First-principles data

[r2SCAN ΔSCF on r2SCAN+rVV10 geometries] ZrO₂(1̄11) (monoclinic, clean surface), surface O atom (bonded to H and 2 Zr; donating an H bond to I; 0.1 Å above the adsorbate-free surface's top heavy atom) beside reacted HI (split into I (on Zr) and H (on O)), at a coverage of 0.75/nm² (remark: its lab check passed, but had no case like this; other products may be lower): binding energy E_b of the oxygen 1s level with respect to the vacuum level of the surface without adsorbates (calibrated to one measured line) = 536.53 eV, binding energy offset of the oxygen 1s photoemission peak from the substrate's own peak = 1.38 eV, initial-state contribution to the O 1s core-level shift relative to the substrate peak = 0.33 eV, final-state contribution to the O 1s core-level shift relative to the substrate peak = 1.05 eV
[HSE06 ΔSCF on r2SCAN+rVV10 geometries] hydroxylated (1̄11) face of monoclinic-phase HfO₂ bearing 2.3 terminal and 2.3 bridging OH groups per square nanometer, O atom (in C4H11O3Si; bonded to C and Si, and to Hf of the surface; one of 2 alike) of the adsorbed product of the step O-Si(OEt)3* + H2O → O-Si(OH)(OEt)2* + EtOH (earlier: Si(OEt)4 binds at O-H and loses OEt as EtOH), at a coverage of 0.76/nm² (remark: its lab check passed, but had no case like this; the product may have lower forms): binding energy E_b of the oxygen 1s level with respect to the vacuum level of the surface without adsorbates (calibrated to one measured line) = 537.24 eV, binding energy offset of the oxygen 1s photoemission peak from the substrate's own peak = 2.05 eV
[r2SCAN ΔSCF on r2SCAN+rVV10 geometries] chlorinated α-Al2O3(0001), with 5.1 terminal Cl and 5.1 bridging OH per nm², surface O atom (bonded to 3 Al, and to Ti of the adsorbate; 2.6 Å below the adsorbate-free surface's top heavy atom; one of 3 alike) beside the adsorbed product of the step O-H* + Ti(OiPr)4 → O-Ti(OiPr)3* + iPrOH, coverage 0.73 per nm² (remark: its lab check passed, but had no case like this; the product may have lower forms): binding energy E_b of the oxygen 1s level with respect to the vacuum level of the surface without adsorbates (calibrated to one measured line) = 538.36 eV, binding energy offset of the oxygen 1s photoemission peak from the substrate's own peak = 0.24 eV, initial-state contribution to the O 1s core-level shift relative to the substrate peak = 0.62 eV, final-state contribution to the O 1s core-level shift relative to the substrate peak = -0.38 eV
[RPBE ΔSCF on r2SCAN+rVV10 geometries] bare Ta(110), O atom (bonded to 3 Ta of the surface) of reacted NO (split into N (on Ta) and O (on Ta)), coverage 0.81 per nm² (remark: other products may be lower): E_B(O 1s) (E_F = 0, calibrated to one experimental line) = 530.62 eV
[PBEsol ΔSCF on r2SCAN+rVV10 geometries] bare Pt(111), O atom (in C3NiO3; bonded to C; O-C 1.16 Å; one of 2 alike) of the adsorbed product of the step Ni(CO)4 → Ni(CO)3* + CO*, coverage 0.94 per nm² (remark: its lab check passed, but had no case like this; the program warned about the relaxation's electronic state; the product may have lower forms): E_B(O 1s) (E_F = 0, calibrated to one experimental line) = 531.47 eV
[r2SCAN ΔSCF on r2SCAN+rVV10 geometries] SiO₂(101) (α-cristobalite, single SiOH: 4.9 nm⁻²), surface O atom (bonded to Si, and to Ga of the adsorbate; 0.3 Å below the adsorbate-free surface's top heavy atom) beside the adsorbed product of the step O-GaEt2* + O3 → O-GaEt(OOOEt)* (earlier: GaEt3 binds at O-H and loses Et as C2H6), at a coverage of 0.61/nm² (remark: its lab check passed, but had no case like this; the product may have lower forms): binding energy E_b of the oxygen 1s level with respect to the vacuum level of the surface without adsorbates (calibrated to one measured line) = 536.53 eV, binding energy offset of the oxygen 1s photoemission peak from the substrate's own peak = -1.44 eV, initial-state contribution to the O 1s core-level shift relative to the substrate peak = -1.00 eV, final-state contribution to the O 1s core-level shift relative to the substrate peak = -0.44 eV
[HSE06 ΔSCF on r2SCAN+rVV10 geometries] a-InGaZnO₄ (6.9 OH/nm²), surface O atom (bonded to H and In, and to Zn of the adsorbate; donating an H bond to O; 2.1 Å below the adsorbate-free surface's top heavy atom) beside the adsorbed product of the step O-H* + O-ZnEt* → (O)2Zn* + C2H6 (earlier: ZnEt2 binds at O-H and loses Et as C2H6), at a coverage of 0.86/nm² (remark: its lab check passed, but had no case like this; one small patch, and a learned potential made the glass; the surface is metastable, as it has a lower form; the product may have lower forms): binding energy E_b of the oxygen 1s level with respect to the vacuum level of the surface without adsorbates (calibrated to one measured line) = 535.97 eV, binding energy offset of the oxygen 1s photoemission peak from the substrate's own peak = 1.43 eV
[r2SCAN ΔSCF on r2SCAN+rVV10 geometries] (111)-oriented TiN with O on every N site of the next growth layer and H attached to one of every three such O atoms, surface O atom (bonded to 3 Ti; accepting an H bond from N; 0.1 Å below the adsorbate-free surface's top heavy atom; one of 3 alike) beside reacted Hf(NEtMe)4 (turned into C12H35HfN4 (with H3 from the slab, on O)), at a coverage of 0.62/nm² (remark: its lab check passed, but had no case like this; an idealized termination; other products may be lower; the hole is probably overscreened in this small cell): E_B(O 1s) (E_F = 0, calibrated to one experimental line) = 530.45 eV
[PBEsol ΔSCF on r2SCAN+rVV10 geometries] bare Al(111), O atom (bonded to H and C, and to Al of the surface) of intact adsorbed HCOOH, coverage 0.91 per nm² (remark: its lab check passed, but had no case like this): E_B(O 1s) (E_F = 0, calibrated to one experimental line) = 533.36 eV
[PBEsol ΔSCF on r2SCAN+rVV10 geometries] bare Cu2O(111), surface O atom (bonded to 3 Cu, and to Ga of the adsorbate; 0.4 Å below the adsorbate-free surface's top heavy atom) beside reacted GaEt3 (split into C4H10Ga (on O) and C2H5CuO (with CuO from the slab, with no bond to the surface)), coverage 0.81 per nm² (remark: its lab check passed, but had no case like this; another termination may be more stable; the surface is metastable, as it has a lower form; includes a rearrangement of the slab; other products may be lower): binding energy E_b of the oxygen 1s level with respect to the vacuum level of the surface without adsorbates (calibrated to one measured line) = 536.14 eV, binding energy offset of the oxygen 1s photoemission peak from the substrate's own peak = 0.13 eV
[r2SCAN ΔSCF on r2SCAN+rVV10 geometries] clean (0001) surface of cobalt, O atom (bonded to 3 Co of the surface; one of 2 alike) of the adsorbed product of the step O2 → O* + O* (O2 dissociates at its O-O bond), at a coverage of 1.19/nm² (remark: the product may have lower forms): E_B(O 1s) (E_F = 0, calibrated to one experimental line) = 529.09 eV
[r2SCAN ΔSCF on r2SCAN+rVV10 geometries] GaN(0001), with OH on three in four of the top Ga atoms and H2O on the rest, surface O atom (bonded to H and Ga; accepting an H bond from O, donating an H bond to O; 0.1 Å below the adsorbate-free surface's top heavy atom; one of 2 alike) beside the adsorbed product of the step O-H* + ZnEt2 → O-ZnEt* + C2H6, coverage 0.95 per nm² (remark: its lab check passed, but had no case like this; the slab has an unscreened polarization field; the surface is metastable, as it has a lower form; the slab's own field lowers the top's lines by roughly 0.2 eV against the substrate's; the product may have lower forms): binding energy E_b of the oxygen 1s level with respect to the vacuum level of the surface without adsorbates (calibrated to one measured line) = 536.44 eV
[r2SCAN ΔSCF on r2SCAN+rVV10 geometries] wurtzite ZnO(101̄0) bearing 11.9 F per nm² after fluorination, surface O atom (bonded to 4 Zn; 1.7 Å below the adsorbate-free surface's top heavy atom) beside reacted hexafluoroacetylacetone (enol) (split into C5HF6O2 (on Zn) and H (on O)), at a coverage of 0.75/nm² (remark: its lab check passed, but had no case like this; the surface is metastable, as it has a lower form; other products may be lower): binding energy E_b of the oxygen 1s level with respect to the vacuum level of the surface without adsorbates (calibrated to one measured line) = 536.94 eV, binding energy offset of the oxygen 1s photoemission peak from the substrate's own peak = -0.23 eV, initial-state contribution to the O 1s core-level shift relative to the substrate peak = -0.45 eV, final-state contribution to the O 1s core-level shift relative to the substrate peak = 0.22 eV
[r2SCAN ΔSCF on r2SCAN+rVV10 geometries] p(2×1)-O/Mo(110) (0.5 ML, threefold hollow), O atom (in C12H27HfO3; bonded to C and Hf; one of 3 alike) of reacted Hf(OtBu)4 (split into C12H27HfO3 (on O) and C4H9O (on Mo)), at a coverage of 0.55/nm² (remark: its lab check passed, but had no case like this; other products may be lower): E_B(O 1s) (E_F = 0, calibrated to one experimental line) = 530.85 eV
[PBEsol ΔSCF on r2SCAN+rVV10 geometries] β-Si₃N₄(101̄0) slab terminated by 4.5 NH₂ and 4.5 NH per square nanometer of surface, O atom (bonded to N and Si of the surface) of adsorbed atomic O, at a coverage of 0.76/nm² (remark: its lab check passed, but had no case like this; at best metastable, as a reacted form is lower; a bond of the surface opens; less sure, as electrons probably drifted into a level that the hole pulls down): binding energy E_b of the oxygen 1s level with respect to the vacuum level of the surface without adsorbates (calibrated to one measured line) = 536.48 eV
[r2SCAN ΔSCF on r2SCAN+rVV10 geometries] AlN(10-10), with one OH on each top Al and one H on each top N, surface O atom (bonded to H and Al, and to Ti of the adsorbate; donating an H bond to O; level with the adsorbate-free surface's top heavy atom; one of 2 alike) beside intact adsorbed TiCl4, coverage 1.08 per nm² (remark: its lab check passed, but had no case like this; the surface is metastable, as it has a lower form): binding energy E_b of the oxygen 1s level with respect to the vacuum level of the surface without adsorbates (calibrated to one measured line) = 536.90 eV
[HSE06 ΔSCF on r2SCAN+rVV10 geometries] hydroxylated β-Ga2O3(010), with 5.8 terminal OH and 5.8 bridging OH per nm², O atom (in C5H7O2; bonded to C; accepting 2 H bonds from O) of reacted acetylacetone (enol) (split into C5H7O2 (on Ga) and H (on O)), coverage 0.73 per nm² (remark: its lab check passed, but had no case like this; other products may be lower): binding energy E_b of the oxygen 1s level with respect to the vacuum level of the surface without adsorbates (calibrated to one measured line) = 536.78 eV, binding energy offset of the oxygen 1s photoemission peak from the substrate's own peak = 1.03 eV
[r2SCAN ΔSCF on r2SCAN+rVV10 geometries] Ge(100)-(2×1), with one OH and one H on each dimer, and every OH on the same side of the row, O atom (in HO4Ru; bonded to Ru, and to Ge of the surface) of reacted RuO4 (turned into HO4Ru (with H from the slab, on Ge)), coverage 0.78 per nm² (remark: its lab check passed, but had no case like this; other products may be lower): binding energy E_b of the oxygen 1s level with respect to the vacuum level of the surface without adsorbates (calibrated to one measured line) = 534.58 eV
[r2SCAN ΔSCF on r2SCAN+rVV10 geometries] bare hexagonal La₂O₃(0001) surface, surface O atom (bonded to 2 La, and to C of the adsorbate; 0.9 Å above the adsorbate-free surface's top heavy atom) beside intact adsorbed HCOOH, at a coverage of 0.83/nm² (remark: its lab check passed, but had no case like this; at best metastable, as a reacted form is lower; a bond of the surface opens; a little less sure, as it converged slowly): binding energy E_b of the oxygen 1s level with respect to the vacuum level of the surface without adsorbates (calibrated to one measured line) = 535.17 eV
[PBEsol ΔSCF on r2SCAN+rVV10 geometries] clean (111) surface of copper, O atom (bonded to C and Si) of intact adsorbed SiMe(OMe)3, at a coverage of 1.14/nm² (remark: its lab check passed, but had no case like this; the hole is probably overscreened in this small cell; a charge-transfer final state, so the main line may lie higher): E_B(O 1s) (E_F = 0, calibrated to one experimental line) = 533.24 eV
[HSE06 ΔSCF on r2SCAN+rVV10 geometries] hydroxylated (001) face of anatase-phase TiO₂ bearing 4.7 terminal OH groups per square nanometer, surface O atom (bonded to H and Ti, and to Mg of the adsorbate; donating an H bond to O; 0.3 Å below the adsorbate-free surface's top heavy atom; one of 2 alike) beside the adsorbed product of the step O-H* + MgCp2 → O-Mg(C5H5)* + CpH, at a coverage of 0.78/nm² (remark: its lab check passed, but had no case like this; the real surface's full reconstruction is left out; the product may have lower forms): binding energy E_b of the oxygen 1s level with respect to the vacuum level of the surface without adsorbates (calibrated to one measured line) = 536.55 eV, binding energy offset of the oxygen 1s photoemission peak from the substrate's own peak = 0.79 eV
[PBEsol ΔSCF on r2SCAN+rVV10 geometries] GaAs(110) with one OH on each surface Ga atom and one H on each surface As atom, surface O atom (bonded to Ga, and to Si of the adsorbate; 0.1 Å below the adsorbate-free surface's top heavy atom) beside the adsorbed product of the step O-H* + SiH3(NiPr2) → O-SiH3* + HNiPr2, at a coverage of 0.74/nm² (remark: its lab check passed, but had no case like this; the surface is metastable, as it has a lower form; the product may have lower forms): binding energy E_b of the oxygen 1s level with respect to the vacuum level of the surface without adsorbates (calibrated to one measured line) = 535.44 eV
[HSE06 ΔSCF on r2SCAN+rVV10 geometries] 2×1-reconstructed Si(100) slab with both atoms of every dimer singly F-terminated, O atom (in O2Ru; bonded to Ru, and to Si of the surface) of reacted RuO4 (split into O2Ru (on Si) and 2 × O (on Si)), at a coverage of 0.85/nm² (remark: its lab check passed, but had no case like this; other products may be lower; less sure, as electrons probably drifted into a level that the hole pulls down): binding energy E_b of the oxygen 1s level with respect to the vacuum level of the surface without adsorbates (calibrated to one measured line) = 537.11 eV
[RPBE ΔSCF on r2SCAN+rVV10 geometries] clean (110) surface of tungsten, O atom (in C4O4W; bonded to C, and to W of the surface) of the adsorbed product of the step W(CO)5* → W(CO)4* + CO* (earlier: W(CO)6 dissociates at its bond to CO), at a coverage of 0.88/nm² (remark: its lab check passed, but had no case like this; the product may have lower forms): E_B(O 1s) (E_F = 0, calibrated to one experimental line) = 530.76 eV